Simulation summary

We ran PET-OMAD-S+D3(BJ) (machine-learned potential) on C$_{4}$H$_{8}$N$_{2}$OS (P2$_{1}$/c, No. 14) (at 4 GPa) (remark: without LO-TO splitting) and found that its maximum zone-center phonon frequency (no LO-TO splitting) is 3322 cm⁻¹.
When V$_{4}$Co$_{5}$Bi$_{5}$ (I$\bar{4}$, No. 82) is calculated with PET-OMat-S (machine-learned potential) (remark: without LO-TO splitting), the maximum zone-center phonon frequency (no LO-TO splitting) is 270 cm⁻¹.
We ran PET-OMat-S (machine-learned potential) on Sn$_{3}$Cu$_{2}$AgS$_{8}$ (R$\bar{3}$m, No. 166) (remark: without LO-TO splitting) and found that its maximum zone-center phonon frequency (no LO-TO splitting) is 337 cm⁻¹.
We ran PET-MAD-S 1.6 (machine-learned potential) on CsClF2 (R-3m) (remark: without LO-TO splitting) and found that its maximum zone-center phonon frequency (no LO-TO splitting) is 446 cm⁻¹.
When Zr$_{4}$ZnC$_{2}$Bi (P$\bar{6}$m2, No. 187) is calculated with MACE-MPA-0 (machine-learned potential) (remark: without LO-TO splitting), the maximum zone-center phonon frequency (no LO-TO splitting) is 437 cm⁻¹.
We ran PET-MAD-S 1.6 (machine-learned potential) on Pb2Ca2SbBiSe (I4mm) (remark: without LO-TO splitting) and found that its maximum zone-center phonon frequency (no LO-TO splitting) is 248 cm⁻¹.
We ran PET-OMat-S (machine-learned potential) on LaIrGa$_{2}$ (Cmcm, No. 63) (remark: without LO-TO splitting) and found that its maximum zone-center phonon frequency (no LO-TO splitting) is 211 cm⁻¹.
When AgInAl$_{2}$O$_{4}$ (P$\bar{6}$m2, No. 187) is calculated with MACE-MPA-0 (machine-learned potential) (remark: without LO-TO splitting), the maximum zone-center phonon frequency (no LO-TO splitting) is 639 cm⁻¹.
We ran rVV10 on ordered HfSe$_{0.5}$Te$_{0.25}$S$_{1.25}$ (Cm, No. 8) (remark: without LO-TO splitting) and found that its maximum zone-center phonon frequency (no LO-TO splitting) is 305 cm⁻¹.
When TaRh$_{3}$B (Pm$\bar{3}$m, No. 221) is calculated with PET-MAD-S 1.6 (machine-learned potential) (remark: without LO-TO splitting), the maximum zone-center phonon frequency (no LO-TO splitting) is 602 cm⁻¹.
When HgCdSTe (R3m) (-2% biaxial strain in the (0001) plane) is calculated with rev-vdW-DF2 (remark: without LO-TO splitting), the maximum zone-center phonon frequency (no LO-TO splitting) is 248 cm⁻¹.
When C$_{18}$H$_{10}$Te$_{4}$ (P$\bar{1}$, No. 2) (at 1.5 GPa) is calculated with rVV10 (remark: without LO-TO splitting), the maximum zone-center phonon frequency (no LO-TO splitting) is 3151 cm⁻¹.
We ran HSE06 hybrid DFT on Nb$_{3}$Mo$_{2}$Al (P4/mmm, No. 123) (remark: without LO-TO splitting) and found that its maximum zone-center phonon frequency (no LO-TO splitting) is 314 cm⁻¹.
We ran HSE06+D3(BJ) on C$_{10}$H$_{8}$Br$_{2}$Cl$_{2}$N$_{2}$Pd (P$\bar{1}$, No. 2) (at 1 GPa) (remark: without LO-TO splitting) and found that its maximum zone-center phonon frequency (no LO-TO splitting) is 3257 cm⁻¹.
When SnPd$_{2}$Te$_{3}$Se$_{3}$ (P3m1, No. 156) is calculated with MACE-MPA-0 (machine-learned potential) (remark: without LO-TO splitting), the maximum zone-center phonon frequency (no LO-TO splitting) is 176 cm⁻¹.
When KBeP (P6$_{3}$/mmc, No. 194) is calculated with optPBE-vdW (remark: without LO-TO splitting), the maximum zone-center phonon frequency (no LO-TO splitting) is 588 cm⁻¹.
We ran GGA-PBEsol on Pb$_{4}$CdS$_{2}$Se$_{3}$ (R$\bar{3}$m, No. 166) (remark: without LO-TO splitting) and found that its maximum zone-center phonon frequency (no LO-TO splitting) is 226 cm⁻¹.
When ZnFeIr$_{2}$ (Fm$\bar{3}$m, No. 225) is calculated with GGA-PBEsol (remark: without LO-TO splitting), the maximum zone-center phonon frequency (no LO-TO splitting) is 229 cm⁻¹.
We ran GGA-PBEsol on Pt3Se2 (R32) (remark: without LO-TO splitting) and found that its maximum zone-center phonon frequency (no LO-TO splitting) is 209 cm⁻¹.
We ran MACE-MPA-0 (machine-learned potential) on SrLaRu$_{2}$Ge$_{2}$ (P4mm, No. 99) (remark: without LO-TO splitting) and found that its maximum zone-center phonon frequency (no LO-TO splitting) is 219 cm⁻¹.
We ran PET-MAD-S 1.6 (machine-learned potential) on Ba$_{3}$Si$_{2}$Ge$_{2}$ (Immm, No. 71) (remark: without LO-TO splitting) and found that its maximum zone-center phonon frequency (no LO-TO splitting) is 390 cm⁻¹.
We ran PET-OMat-S (machine-learned potential) on CdPtPd2 (P4/mmm) (remark: without LO-TO splitting) and found that its maximum zone-center phonon frequency (no LO-TO splitting) is 191 cm⁻¹.
We ran PET-OMat-S (machine-learned potential) on YNi$_{4}$Si$_{6}$ (I$\bar{4}$2m, No. 121) (remark: without LO-TO splitting) and found that its maximum zone-center phonon frequency (no LO-TO splitting) is 450 cm⁻¹.
When PtN$_{2}$O$_{2}$ (R$\bar{3}$m, No. 166) is calculated with rev-vdW-DF2 (remark: without LO-TO splitting), the maximum zone-center phonon frequency (no LO-TO splitting) is 2430 cm⁻¹.